At the HSE06 level, an O vacancy with added H near the interface of amorphous SiO2 on β-Ga2O3(-201) (1.0 Å into β-Ga2O3 from interface 1) (remark: one site in one model; one charge is only metastable; the passivant doesn't stay bonded at the defect; an unsure charge correction; its depth differs with its charge; this method missed its lab check) shows a Fermi-level position of the +3/+2 charge-state crossover above the β-Ga2O3 VBM of 4.40 eV. At the HSE06 level, an O vacancy with added S near the interface of amorphous Al2O3 on β-Ga2O3(-201) (z = 1.1 Å into amorphous Al2O3, with z = 0 at interface 1) (remark: one site in one model; a metastable level; the glass itself may hold the carrier; the passivant doesn't stay bonded at the defect; includes a wider rearrangement of the stack; this method missed its lab check) shows a Fermi-level position of the +5/+4 charge-state crossover above the β-Ga2O3 VBM of 0.98 eV.